Computed values

formula & symmetry & case & functional & remark & result \\
\hline
NiAs-type BaO & P6_3/mmc & - & PET-OMAD-S+D3(BJ) (machine-learned potential) & - & average volume per atom 19.5 Å3/atom \\
CsH2I & Pmmn & - & rVV10 & - & calculated smallest valence-to-conduction band gap at the same k-point 4.123 eV \\
HfTiSi2O8 & C222 & -0.75% uniaxial strain along [010] & DD-PBE0 & - & calculated smallest valence-to-conduction band gap at the same k-point 4.771 eV \\
MoCoAl2 & P4/mmm & - & TM & not the ground state; doubtful & electronic DOS in a window of about ±0.2 eV centered on the Fermi energy 0.822 states/eV per atom; average electron speed at the Fermi level 2.869 10⁵ m/s \\
ScHf2Rh3 & P4/mmm & - & TM & - & electronic DOS in a window of about ±0.2 eV centered on the Fermi energy 0.738 states/eV per atom \\
ordered Ga0.4Al0.6 & R-3m & - & r2SCAN & - & unit cell dimension a 2.902 Å; c lattice constant 33.74 Å; ρ_calc 4.462 g cm⁻³; average nearest-neighbor distance 2.796 Å \\
intermetallic Ti4Al3 & P6/mmm & +3% shear deformation between [1-100] and [0001] & LDA & - & electronic DOS in a window of about ±0.2 eV centered on the Fermi energy 0.612 states/eV per atom; strain energy 4.090 meV per atom; tangential stress 2.812 GPa \\
monoclinic wolframite-type CuWO4 & P2/c & - & r2SCAN & not the ground state & net spin moment 0.17 μ_B/atom \\